DFT results

Compound & Symmetry & System & Functional & Remark & Result \\
\hline
intermediate in the gas-phase protonolysis reaction AlCl3 + N2H4 → Al(NH2NH)Cl2 + HCl & - & singlet, whose only reacting bonds are the old H-N and the new Al-N, off the path & PW6B95-D3(BJ)//ωB97X-D3(BJ) & not checked against measurements & enthalpy relative to the separated reactants at 298 K 6.5 kJ/mol \\
AlNi & Pm$\bar{3}$m & substrate-free layer, 1.21 nm thick, parallel to the (110) plane, number of atomic layers: 6, T: 300 K, transport axis: [001] & r2SCAN & not checked against measurements & G$_{ball}$/W (ΔE$_F$ = -0.2 eV) 15.3 G₀/nm; G$_{ball}$/W (ΔE$_F$ = -0.1 eV) 16.5 G₀/nm; G$_{ball}$/W (ΔE$_F$ = +0.1 eV) 14.8 G₀/nm; G$_{ball}$/W (ΔE$_F$ = +0.2 eV) 14.3 G₀/nm \\
H at the asymmetric 70° grain boundary (10 -6 -4 1)/(8 -6 -2 -9) in hcp Ru & - & lowest arrangement found, 7.94 solute atoms per nm² & r²SCAN + Landauer transport & this method missed its lab check on pure metals' clean boundaries; the solute changed the boundary's structure; a lower structure may exist & solute-induced increase in specific grain boundary resistance 0.086 fΩ m²; area-specific resistance 0.845 fΩ m²; ⟨R⟩ for electrons impinging from the (10 $\bar{6}$ $\bar{4}$ 1) grain 54.4 %; ⟨R⟩ for electrons impinging from the (8 $\bar{6}$ $\bar{2}$ $\bar{9}$) grain 59.9 %; areal Landauer conductance 0.6762 ×10¹⁵ S/m² \\
α-cristobalite SiO2(101) with 2.4 OSiMe3 and 2.4 OH per nm² & - & surface O atom (bonded to H and Si, and to Al of the adsorbate; 3.3 Å below the adsorbate-free surface's top heavy atom) beside intact adsorbed AlCl3, coverage 0.61 per nm² & PBEsol ΔSCF on r²SCAN+rVV10 geometries & its lab check passed, but had no case like this; one of several forms of this termination & O 1s core-level binding energy (CLBE, from the surface's pre-adsorption vacuum level, aligned to one measured peak) 539.52 eV; binding energy offset of the oxygen 1s photoemission peak from the substrate's own peak 2.29 eV \\
AlH(CH$_3$)$_2$ + SiH$_2$I$_2$ → AlH(CH$_3$)I + SiH$_2$ICH$_3$ (gas-phase ligand exchange) & - & - & CCSD(T)//ωB97X-D3(BJ) & not checked against measurements; its basis overbinds saddles with such heavy atoms, so the barrier is probably too low & enthalpy of the singlet transition state relative to the separated reactants at 298 K 76.2 kJ/mol \\
amorphous In-Ga-Zn-O (In:Ga:Zn = 1:1:4) & - & O atom (bonded to 2 Ga and 1 Zn at 1.84 to 2.02 Å), pristine, quenched model 4 & HSE06 on r²SCAN geometries & such values missed their lab check; a learned potential made the glass & NQCC C_Q for ¹⁷O 3.88 MHz \\
amorphous In-Ga-Zn oxide (In:Ga:Zn = 3:1:1) & - & In atom (bonded to 5 O; 3.67 Å from the defect) at an O vacancy (charge +2; the missing O was bonded to 2 In and 1 Zn; nearest metals In at 2.6 Å, In at 2.6 Å, Zn at 2.9 Å, Ga at 3.1 Å and In at 3.5 Å) & r2SCAN & such values missed their lab check, which had only other elements; a learned potential made the glass; includes a lasting rearrangement of the glass & ¹¹⁵In quadrupolar coupling constant C_Q 312 MHz; asymmetry η$_Q$ of the quadrupole coupling tensor 0.59 \\
β-phase Si$_3$N$_4$ (0001) surface with areal densities of 6.0 NH$_2$/nm² and 6.0 NH/nm² & - & band of the C-H stretch of CH3 bonded to O (mixed with the antisymmetric C-H stretch of CH3 bonded to O; one mode per cell) at the reacting site after the step N-H* + Hf(OMe)4 → N-Hf(OMe)3* + MeOH, cell covering 1.5 square nanometres & rev-vdW-DF2 & not checked against measurements; the product may have lower forms & infrared intensity per cell for polarization perpendicular to the surface 63 km/mol \\
isolated neutral He–Pd atom pair & - & lowest state found, E(AB) − E(A) − E(B) & scalar-relativistic CCSD(T) & not checked against measurements & V(r = 0.3 Å) 811.7 eV; V(r = 0.35 Å) 562.2 eV; V(r = 0.4 Å) 394.8 eV; V(r = 0.45 Å) 281.4 eV; V(r = 0.5 Å) 203.9 eV; V(r = 0.6 Å) 112.3 eV \\
bare Mo(110) & - & one impact of a neutral 15 eV Ar atom, incident along the normal, aimed at a point 0.1 Å from the middle of the widest gap between the top atoms, on a line that passes 1.56 Å from Mo at the top and 1.72 Å from Mo at the top, slab at 0 K, depths below the host's highest atom, negative above it & r²SCAN molecular dynamics & one trajectory, not a mean & projectile depth in the 49.9 fs snapshot -0.67 Å; projectile depth in the 77.5 fs snapshot -1.18 Å; projectile depth in the 96.1 fs snapshot -1.83 Å; projectile depth in the 113.1 fs snapshot -2.48 Å; projectile depth in the 129.8 fs snapshot -3.12 Å; projectile depth in the 146.4 fs snapshot -3.76 Å \\
gaseous Zn(OtBu)2 & - & name: bis(tert-butoxo)zinc & binary-encounter-Bethe (BEB) theory on Hartree-Fock orbitals with an ωB97M-V threshold & not checked against measurements & Maxwellian EII rate coefficient at kT_e = 2 eV 4.2e-16 m³/s; Maxwellian EII rate coefficient at kT_e = 3 eV 3.7e-15 m³/s; Maxwellian EII rate coefficient at kT_e = 5 eV 2.7e-14 m³/s; Maxwellian EII rate coefficient at kT_e = 10 eV 1.6e-13 m³/s \\
Ni adatom on free-standing monolayer h-BN & - & - & r²SCAN+rVV10 with spin–orbit coupling & the conduction band edge is a weakly bound state; such values missed their lab check & (+/0) donor level below the conduction band 4.26 eV; (0/−) acceptor level below the conduction band 1.10 eV \\
polar orthorhombic (Pca21) HfO$_2$ with Gd on 12.5% of the cation sites and Nb on 12.5% of the cation sites & - & unstressed, one Hf$_{24}$Gd$_4$Nb$_4$O$_{64}$ special quasi-random structure, single-domain, long axis labelled 1, positive 3 along the polarization relative to the fluorite parent phase & PBEsol & not checked against measurements & piezoelectric tensor element e33 -1.70 C m⁻²; piezoelectric tensor element e31 -2.02 C m⁻²; piezoelectric tensor element e32 -1.66 C m⁻²; piezoelectric tensor element e15 -0.31 C m⁻²; piezoelectric tensor element e24 0.83 C m⁻² \\
reaction Mo((CH3)3CN)2(N(CH3)2)2* + H* → Mo((CH3)3CN)2(N(CH3)2)* + HN(CH3)2* on Mo/N-terminated β-Mo2N(001) & - & - & rev-vdW-DF2 & this method missed its lab check; the program warned about an electronic state; the saddle is only one stage's, and another may be higher; DFT didn't follow the whole path & activation barrier with respect to the separately adsorbed reactants 1.71 eV \\
amorphous In-Ga-Zn-O (In:Ga:Zn = 10:1:1) & - & O atom (bonded to 4 In; 3.33 Å from the defect) at interstitial H (charge -1; as a hydroxyl; nearest metals Ga at 2.4 Å, In at 2.4 Å, Zn at 2.6 Å, In at 2.8 Å and In at 3.1 Å) & r2SCAN & such values missed their lab check; a learned potential made the glass; metals trap two of the electrons, and in HSE06 such forms are almost never as stable as charge +1; includes a lasting rearrangement of the glass & NQCC C_Q for ¹⁷O 1.65 MHz; asymmetry η$_Q$ of the quadrupole coupling tensor 0.69 \\
zinc-blende InP & F-43m & Rh on In's site, with the pure elements as reservoirs & r²SCAN+rVV10 with HSE06 band edges & not checked against measurements & E$_{form}$ (E$_F$ at midgap) 1.86 eV; lowest-formation-energy charge state at midgap 0.00 e \\